We ran r2SCAN with HSE06's shift on a-Ge40As25S35 (at.%) (remark: a learned potential made the glass; this method failed a lab check: Tauc gap, between like materials) and found that its calculated band gap energy by the Tauc method is 0.799 eV.
We ran r2SCAN with HSE06's shift on a-Si0.63Ba0.22Al0.15O1.261N0.296 (remark: a learned potential made the glass) and found that its calculated band gap energy by the Tauc method is 5.195 eV and its refractive index at a wavelength of 633 nm is 1.668.
We ran r2SCAN with HSE06's shift on a-(B2O3)0.358(Al2O3)0.268(GeO2)0.374 (remark: a learned potential made the glass) and found that its calculated band gap energy by the Tauc method is 5.197 eV and its refractive index at a wavelength of 633 nm is 1.598.
We ran r2SCAN with HSE06's shift on amorphous Ge68Ti32 oxide (remark: a learned potential made the glass) and found that its calculated band gap energy by the Tauc method is 4.705 eV and its refractive index at a wavelength of 633 nm is 1.830.
We ran r2SCAN with HSE06's shift on amorphous Ba31Si30Al26Mg13 oxide (remark: a learned potential made the glass) and found that its calculated band gap energy by the Tauc method is 5.446 eV and its refractive index at a wavelength of 633 nm is 1.665.
When a-(SiO2)0.795(B2O3)0.175(Al2O3)0.03 is calculated with r2SCAN with HSE06's shift (remark: a learned potential made the glass), the calculated band gap energy by the Tauc method is 7.925 eV and the refractive index at a wavelength of 633 nm is 1.470.
We ran r2SCAN with HSE06's shift on a-(ZrO2)0.644(Nb2O5)0.149(HfO2)0.207 (remark: a learned potential made the glass) and found that its calculated band gap energy by the Tauc method is 4.422 eV and its refractive index at a wavelength of 633 nm is 2.211.
We ran r2SCAN with HSE06's shift on a-(Ta2O5)0.6(HfO2)0.112(TeO2)0.288 (remark: a learned potential made the glass) and found that its calculated band gap energy by the Tauc method is 4.427 eV and its refractive index at a wavelength of 633 nm is 2.125.
When a-Si0.59Ca0.18Mg0.15B0.08O0.531N0.733 is calculated with r2SCAN with HSE06's shift (remark: a learned potential made the glass), the calculated band gap energy by the Tauc method is 4.793 eV and the refractive index at a wavelength of 633 nm is 1.836.
We ran r2SCAN with HSE06's shift on a-Ge34Si23Se43 (at.%) (remark: a learned potential made the glass; this method failed a lab check: Tauc gap, between like materials) and found that its calculated band gap energy by the Tauc method is 1.082 eV.
We ran r2SCAN with HSE06's shift on amorphous Ti54Sr22Zr15Hf9 oxide (remark: a learned potential made the glass) and found that its calculated band gap energy by the Tauc method is 4.377 eV and its refractive index at a wavelength of 633 nm is 2.152.
When a-(Al2O3)0.402(Lu2O3)0.205(HfO2)0.291(Sc2O3)0.103 is calculated with r2SCAN with HSE06's shift (remark: a learned potential made the glass), the calculated band gap energy by the Tauc method is 5.690 eV and the refractive index at a wavelength of 633 nm is 1.901.
We ran r2SCAN with HSE06's shift on a-(Lu2O3)0.292(HfO2)0.54(Al2O3)0.168 (remark: a learned potential made the glass) and found that its calculated band gap energy by the Tauc method is 5.451 eV and its refractive index at a wavelength of 633 nm is 1.963.
We ran r2SCAN with HSE06's shift on amorphous Hf63Si20La17 oxide (remark: a learned potential made the glass) and found that its calculated band gap energy by the Tauc method is 5.734 eV and its refractive index at a wavelength of 633 nm is 1.981.
We ran r2SCAN with HSE06's shift on amorphous Sb54Ge13Te33 (remark: a learned potential made the glass; this method failed a lab check: Tauc gap, between like materials) and found that its calculated band gap energy by the Tauc method is 0.375 eV.
We ran r2SCAN with HSE06's shift on a-Ge14As15Te20Se51 (at.%) (remark: a learned potential made the glass; this method failed a lab check: Tauc gap, between like materials) and found that its calculated band gap energy by the Tauc method is 1.240 eV.